First-principles data

* dissociation of adsorbed Mo(OH)Cl into adsorbed Mo(OH) and Cl on Mo/N-terminated β-Mo2N(001): rev-vdW-DF2 (remark: this method puts whole depositions too far uphill) ΔE of reaction with adsorbates at infinite separation 0.46 eV
* amorphous InGaZnO4, O atom (bonded to 1 In and 2 Zn; 3.40 Å from the defect) at an O vacancy (charge 0; the missing O was bonded to 2 In and 1 Zn; nearest metals Zn at 1.7 Å, In at 1.8 Å, In at 2.2 Å, Zn at 2.7 Å and Zn at 3.1 Å): LAK on r2SCAN geometries (remark: such values missed their lab check; a learned potential made the glass) ¹⁷O quadrupolar coupling constant C_Q 4.18 MHz